DFT results

optB88-vdW on rev-vdW-DF2 geometries run on bare (110) surface of RuO₂, ordered monolayer of the sulfonic acid C12H26O3S (R-SO3H → RSO3* + H*, R = dodecyl, H* on a surface anion) (remark: this kind of calculation missed its lab check; r2SCAN+rVV10's magnetism here may be an artefact; at one density or more, not every molecule is bonded to the surface; at one density or more, protons moved, so the layer isn't quite the equation's product; at one density or more, without spin, though the layer may be magnetic) finished: molecular areal density of lowest energy per molecule (candidates 2.55, 3.4 and 5.1) = 2.55 molecules/nm²
r²SCAN+rVV10 on rev-vdW-DF2 geometries run on bare (110) surface of RuAl, ordered monolayer of the amine C12H27N (R-NH2 → RNH2*, R = dodecyl) (remark: this kind of calculation missed its lab check; r2SCAN+rVV10's magnetism here may be an artefact) finished: molecular areal density of lowest energy per molecule (candidates 3.19, 3.99 and 5.32) = 3.19 molecules/nm²
BEEF-vdW on rev-vdW-DF2 geometries run on bare Mo₂N(001) in its β phase, ordered monolayer of the amine C18H39N (R-NH2 → RNH2*, R = octadecyl) (remark: this kind of calculation missed its lab check; r2SCAN+rVV10's magnetism here may be an artefact) finished: coverage Γ with the lowest energy per adsorbed molecule (3.69 or 5.54) = 3.69 molecules/nm²
r²SCAN+rVV10 on rev-vdW-DF2 geometries run on bare (100) surface of TiN, ordered monolayer of the thiol C6HF5S (R-SH → RS* + ½ H2, R = pentafluorophenyl) (remark: this kind of calculation missed its lab check) finished: molecular areal density of lowest energy per molecule (candidates 2.8, 3.2 and 3.74) = 2.80 molecules/nm²
BEEF-vdW on rev-vdW-DF2 geometries run on bare θ-TaN(0001), Ta termination, ordered monolayer of the carboxylic acid C9H18O2 (R-COOH → RCOO* + ½ H2, R = octyl) (remark: this kind of calculation missed its lab check; at one density or more, a carboxylate has bent over, and binds through its carbon too) finished: molecular areal density of lowest energy per molecule (candidates 3.84, 4.48 and 5.38) = 3.84 molecules/nm²
optB88-vdW on rev-vdW-DF2 geometries run on H-capped diamond(111), each top C atom bonded to exactly one H, ordered monolayer of the alkyne C10H18 (C-H* + R-C≡CH → C-CH=CHR*, R = octyl) (remark: this kind of calculation missed its lab check) finished: molecular areal density of lowest energy per molecule (candidates 3.65, 4.56 and 5.21) = 4.56 molecules/nm²
r²SCAN+rVV10 on rev-vdW-DF2 geometries run on bare Pt(111), ordered monolayer of the thiol C6H5F9S (R-SH → RS* + ½ H2, R = 1H,1H,2H,2H-perfluorohexyl) (remark: this kind of calculation missed its lab check) finished: molecular areal density of lowest energy per molecule (candidates 2.5, 3 and 3.75) = 2.50 molecules/nm²
optB88-vdW on rev-vdW-DF2 geometries run on bare Cu(110) surface, ordered monolayer of the amine C10H6F17N (R-NH2 → RNH2*, R = 1H,1H,2H,2H-perfluorodecyl) (remark: this kind of calculation missed its lab check) finished: molecular areal density of lowest energy per molecule (candidates 2.79, 3.19 and 3.72) = 3.72 molecules/nm²